Simulation summary

- Cs2GeVF6 (space group Fm-3m): r2SCAN+U shifted to the HSE06 gap refractive index in the long-wavelength limit 1.69, ε∞ 2.85, index of refraction at 589 nm 1.72, Abbe value 33, energy at which direct absorption first reaches 1 per micrometre 3.49 eV, calculated E_onset − Eg 0.09 eV
- rubidium manganese bromide RbMnBr₃ (space group #185): r2SCAN+U+rVV10 shifted to the HSE06 gap refractive index in the long-wavelength limit 1.82, ε∞ 3.32, index of refraction at 589 nm 1.86, static electronic birefringence 0.021, optical anisotropy Δn (589 nm) 0.022, Abbe value 30
- cadmium gold gallium telluride Cd₂AuGaTe₄ (space group #121): r2SCAN+rVV10 shifted to the HSE06 gap refractive index in the long-wavelength limit 3.09, ε∞ 9.56, index of refraction at 589 nm 3.65, static electronic birefringence 0.043, optical anisotropy Δn (589 nm) 0.158, energy at which direct absorption first reaches 1 per micrometre 1.00 eV
- potassium osmium oxide K₅OsO₆ (space group #12): r2SCAN shifted to the HSE06 gap refractive index in the long-wavelength limit 2.19, ε∞ 4.79, index of refraction at 589 nm 1.87, static electronic birefringence 0.330, optical anisotropy Δn (589 nm) 0.770, energy at which direct absorption first reaches 1 per micrometre 1.49 eV
- cobalt tin oxide CoSnO₃ (space group #148): r2SCAN+U shifted to the HSE06 gap refractive index in the long-wavelength limit 2.02, ε∞ 4.08, index of refraction at 589 nm 2.07, static electronic birefringence 0.046, optical anisotropy Δn (589 nm) 0.049, Abbe value 26
- cesium osmium chloride Cs₂OsCl₆ (space group #225): r2SCAN+rVV10 shifted to the HSE06 gap refractive index in the long-wavelength limit 2.00, ε∞ 3.98, index of refraction at 589 nm 1.65, energy at which direct absorption first reaches 1 per micrometre 1.63 eV, calculated E_onset − Eg 0.05 eV, energy at which direct absorption first reaches 10 per micrometre 1.63 eV
- lead gallium neptunium bromide PbGa₂NpBr₈ (space group #10): r2SCAN+rVV10 shifted to the HSE06 gap refractive index in the long-wavelength limit 2.23, ε∞ 4.96, index of refraction at 589 nm 1.88, static electronic birefringence 0.239, optical anisotropy Δn (589 nm) 0.466, energy at which direct absorption first reaches 1 per micrometre 1.45 eV
- francium silver iridium fluoride Fr₂AgIrF₆ (space group #225): r2SCAN shifted to the HSE06 gap with spin–orbit coupling refractive index in the long-wavelength limit 1.71, ε∞ 2.93, index of refraction at 589 nm 1.73, Abbe value 47, energy at which direct absorption first reaches 1 per micrometre 4.31 eV, calculated E_onset − Eg 1.14 eV